Ni–O bond scission of NiO* to Ni* + O* over Ni(111) by harmonic transition-state theory on r2SCAN+rVV10//rev-vdW-DF2 (remark: the same calculation in rev-vdW-DF2 missed its lab check on barriers; the saddle has no imaginary mode on a rigid slab) => log10 of the forward rate constant in s⁻¹ (200 °C) 11.1, log10 of the forward rate constant in s⁻¹ (300 °C) 11.3, log10 of the forward rate constant in s⁻¹ (400 °C) 11.5, log10 of the backward rate constant in s⁻¹ (300 °C, per site at unit coverages) 11.3
C solute at the Rh Σ5(210)[001] STGB (fcc), interstitial solute, N/A = 1.24 nm⁻² by r2SCAN => shortest C-Rh distance 2.00 Å, Bader charge of the C solute -0.59 e, expansion normal to the boundary, relative to the clean one 0.06 Å
nickel monoaluminide [Pm-3m], N trapped at a vacancy of Ni, N coordinated by 1 Ni and 4 Al by r2SCAN (remark: not checked against measurements) => binding energy of interstitial N to the vacancy (positive if they attract, without zero-point energy) 1.04 eV, binding energy of interstitial N to the vacancy (positive if they attract, with zero-point energy) 1.04 eV
N on O's site in amorphous InGaZnO4 (cooled at 270 K/ps), at an O site originally bonded to Zn at 1.93 Å, In at 2.06 Å, In at 2.13 Å by HSE06 (relaxed in HSE06) (remark: a learned potential made the glass; not checked against measurements, and a related check on crystals missed; one site in one model; includes a lasting rearrangement of the glass) => effective correlation energy U 1.02 eV
wurtzite Al0.75Sc0.25N with O on 12.5% of the anion sites and compensating vacancies on 4.17% of the cation sites, stress-free, one quasi-random Al34Sc12N42O6 cell, uniform polarization reversal through the layered hexagonal structure by r2SCAN (remark: not checked against measurements) => switching barrier 129.2 meV per formula unit, energy of the reversed state relative to the start, with the dopants left in place 23.6 meV per formula unit
HfO$_2$ (polar orthorhombic, No. 29) doped with La and Ta on 3.12% and 3.12% of the cation sites respectively, no applied stress, random alloy modelled by one Hf$_{30}$LaTaO$_{64}$ SQS, single-domain, axis convention: 1 the longest axis, 3 parallel to P on the fluorite-referenced branch by r2SCAN+rVV10 (remark: not checked against measurements) => elastic constant C11 387 GPa, elastic constant C22 409 GPa, elastic constant C33 390 GPa, elastic constant C23 135 GPa, elastic constant C13 114 GPa, elastic constant C12 153 GPa
Gd-substituted Al$_{0.67}$Sc$_{0.33}$N in the zinc blende structure, with a Gd cation site fraction of 12.5%, fully relaxed Al$_{26}$Sc$_{16}$Gd$_6$N$_{48}$ supercell, one special quasi-random structure by HSE06 on r2SCAN+rVV10 geometries (remark: not checked against measurements) => energy relative to the wurtzite phase 144.5 meV per formula unit
vitreous Si$_4$O$_5$N$_2$, reaction Si-O + H2O → Si-OH + H-O of one molecule with one Si-O bond, a single typical 1.62 Å bond between the attacked Si (bound to 3 O, 1 N) and the leaving O (bound to 2 Si, bond angle 124°) by PBE0-D3(BJ) on r2SCAN+rVV10 geometries (remark: not checked against measurements; a learned potential made the glass) => energy of the molecule beside the bond before it reacts (relative to the free gas and the empty glass) -0.48 eV
gaseous MgCl(NMe2), name: chloro(dimethylamido)magnesium by binary-encounter-Bethe (BEB) theory on Hartree-Fock orbitals with an ωB97M-V threshold (remark: not checked against measurements) => total electron-impact ionization cross section at 8 eV 0.0326 Å², total electron-impact ionization cross section at 10 eV 0.460 Å², total electron-impact ionization cross section at 12 eV 0.870 Å², total electron-impact ionization cross section at 15 eV 2.49 Å², total electron-impact ionization cross section at 20 eV 5.67 Å², total electron-impact ionization cross section at 30 eV 9.96 Å²
In-doped wurtzite GaN with In on 41.7% of cation sites, fully relaxed Ga$_{28}$In$_{20}$N$_{48}$ supercell, one special quasi-random structure by r2SCAN+rVV10 (remark: this method missed its lab check) => optical permittivity perpendicular to c 6.39, optical permittivity along c 6.60
amorphous oxide with a metal composition of In:Ga:Zn = 4:2:3, O atom (bonded to 3 In and 1 Ga; 2.82 Å from the defect) at an O vacancy holding two H (charge 0; as two H on metals; the missing O was bonded to 3 In and 1 Zn; nearest metals Zn at 2.1 Å, In at 2.2 Å, In at 2.3 Å, In at 2.5 Å and Zn at 3.1 Å) by r2SCAN (remark: such values missed their lab check; a learned potential made the glass) => quadrupole coupling C_Q of ¹⁷O -1.67 MHz, field-gradient asymmetry η 0.68
amorphous oxide with a metal composition of In:Ga:Zn = 2:2:1, In atom (bonded to 6 O at 2.07 to 2.48 Å), sample 3, generated by quenching, no defect introduced by HSE06 on r2SCAN geometries (remark: such values missed their lab check, which had only other elements; a learned potential made the glass) => quadrupole coupling C_Q of ¹¹⁵In -291 MHz
4H-SiC [P63mc], Re on Si's site, on the 2b site with 4 C neighbours at a mean 1.89 Å by HSE06 (remark: spin-orbit coupling matters here, and is left out; less sure for a partly filled d or f shell; the host's gap may be too narrow) => transition level above valence band (+1/0) 1.93 eV, transition level below conduction band (+1/0) 1.21 eV, transition level above valence band (0/-1) 2.61 eV, transition level below conduction band (0/-1) 0.53 eV
amorphous oxide with a metal composition of In:Ga:Zn = 2:1:1, O atom (bonded to 1 In, 1 Ga and 1 Zn; 2.92 Å from the defect) at an O vacancy holding one H (charge +1; as H on metal; the missing O was bonded to 4 In; nearest metals In at 2.0 Å, In at 2.3 Å, In at 2.5 Å, In at 2.7 Å and In at 3.6 Å) by r2SCAN (remark: such values missed their lab check; a learned potential made the glass) => quadrupole coupling C_Q of ¹⁷O 2.35 MHz, field-gradient asymmetry η 0.65
gas-phase reaction Zn(N(CH3)2)(C2H5) → ZnH(N(CH3)2) + C2H4 by transition-state theory on ωB97M(2)//PBE0-D3(BJ) with Lindemann falloff (remark: the same calculation in ωB97M-V missed its lab check on main-group rates) => log10 of the rate constant in s⁻¹ (300 °C, in 100 Pa of N2) -6.6
β-Si$_3$N$_4$(0001) surface terminated with 6.0 OH nm⁻² and 6.0 NH nm⁻², H2O adsorbed on a full inhibitor layer of bis(dimethylamino)dimethylsilane (bound by SiMe2(NMe2)2 + H* → SiC4H12N* + C2H7N; 2.0 per nm²), 1.50 nm² supercell by HSE06-D3(BJ)//r2SCAN+rVV10 (remark: r2SCAN+rVV10 missed its lab check on layers' densities and losses; the slab has a lower form) => molecular adsorption energy (negative if bound) -0.37 eV